Calculated properties

Compound  System  Theory  Remark  Infrared intensity (per cell, field normal to the surface) [km/mol]
α-cristobalite SiO2(101) with 4.9 single silanols per nm²  band of the antisymmetric Mo-Cl stretch of Cl bonded to Mo (the higher in wavenumber of 2 such; one mode per cell) at the reacting site before the step O-MoCl4* + AlMe3 → O-MoMeCl3* + AlMe2Cl (earlier: MoCl5 binds at O-H and loses Cl as HCl), 1.6 nm² cell  r2SCAN+rVV10  not checked against measurements  0.3
bare monoclinic HfO2(-111)  band of the Hf-F stretch of F bonded to Hf and Mo (mixed with the symmetric Mo-F stretch of F bonded to Hf and Mo; the highest in wavenumber of 3 such; one mode per cell) at the reacting site after the step MoF6 → MoF5* + F*, 1.3 nm² cell  PBEsol  not checked against measurements; other bonds also changed, which the equation doesn't show; the product may have lower forms  130